First-principles data

[r2SCAN ΔSCF on r2SCAN+rVV10 geometries] (0001)-oriented hexagonal La2O3 with a hydroxylated surface carrying 10.0 OH sites per nm², Si atom (in Cl2HSi; bonded to H and 2 Cl, and to O of the surface) of reacted SiHCl3 (split into Cl2HSi (on O) and Cl (on La)), coverage 0.83 per nm² (remark: not checked against measurements; one of several forms of this termination; the surface is metastable, as it has a lower form; other products may be lower; a little less sure, as it converged slowly): ΔBE(Si 2p3/2) vs. Si bonded to H and 3 Cl in SiHCl3(g) = -3.15 eV, final-state (screening) contribution to the Si 2p3/2 binding-energy shift relative to Si bonded to H and 3 Cl in gaseous SiHCl3 = -1.04 eV
[RPBE ΔSCF on r2SCAN+rVV10 geometries] adsorbate-free Co (0001) facet, Si atom (in SiH; bonded to H, and to 3 Co of the surface) of the adsorbed product of the step SiH2* → SiH* + H* (earlier: SiH4 dissociates at its bond to H, then the fragment gives H to the face), coverage 1.19 per nm² (remark: not checked against measurements; the product may have lower forms): E_B(Si 2p3/2) + Φ(adsorbate-free surface) − E_B(Si 2p3/2 of Si bonded to 4 H in gas-phase SiH4) = -3.18 eV